Formula  Space group  System  Functional  Remark  Result
CuZrNS  R3̄m, No. 166  element: Cu, temperature: 600, vacancies: 0  PET-MAD corrected by r2SCAN, by classical dynamics  -  log tracer diffusion coefficient of Cu (or its upper limit) at 600 K in the perfect crystal -5.33 log₁₀ of cm²/s; activation energy of Cu's diffusion in the perfect crystal, in dynamics under a potential corrected by DFT 0.17 eV
wittichenite (BiCu₃S₃)  -  element: Cu, temperature: 600, vacancies: 0  PET-MAD corrected by r2SCAN, by classical dynamics  -  log tracer diffusion coefficient of Cu (or its upper limit) at 600 K in the perfect crystal -5.67 log₁₀ of cm²/s; log10 of Cu's ionic conductivity (or its upper limit) at 600 K in the perfect crystal, in dynamics under a potential corrected by DFT -0.48 S/cm; activation energy of Cu's diffusion in the perfect crystal, in dynamics under a potential corrected by DFT 0.32 eV
Cu7S4  P-43m  element: Cu, temperature: 600, vacancies: 0  PET-MAD corrected by r2SCAN, by classical dynamics  -  log tracer diffusion coefficient of Cu (or its upper limit) at 600 K in the perfect crystal -5.28 log₁₀ of cm²/s; activation energy of Cu's diffusion in the perfect crystal, in dynamics under a potential corrected by DFT 0.22 eV
Cu3B7O12  F-43c  element: Cu, temperature: 600, vacancies: 0  PET-MAD corrected by r2SCAN+U, by classical dynamics  an upper limit  log tracer diffusion coefficient of Cu (or its upper limit) at 600 K in the perfect crystal -7.29 log₁₀ of cm²/s; log10 of Cu's ionic conductivity (or its upper limit) at 600 K in the perfect crystal, in dynamics under a potential corrected by DFT -2.70 S/cm
Cu₂Se  P4₃2₁2, No. 96  element: Cu, temperature: 600, vacancies: 0  PET-MAD corrected by r2SCAN, by classical dynamics  -  log tracer diffusion coefficient of Cu (or its upper limit) at 600 K in the perfect crystal -5.14 log₁₀ of cm²/s; log10 of Cu's ionic conductivity (or its upper limit) at 600 K in the perfect crystal, in dynamics under a potential corrected by DFT 0.35 S/cm
Cu₈P₂S₅  Cm, No. 8  element: Cu, temperature: 600, vacancies: 0  PET-MAD corrected by r2SCAN, by classical dynamics  -  log tracer diffusion coefficient of Cu (or its upper limit) at 600 K in the perfect crystal -5.81 log₁₀ of cm²/s; log10 of Cu's ionic conductivity (or its upper limit) at 600 K in the perfect crystal, in dynamics under a potential corrected by DFT -1.67 S/cm; activation energy of Cu's diffusion in the perfect crystal, in dynamics under a potential corrected by DFT 0.33 eV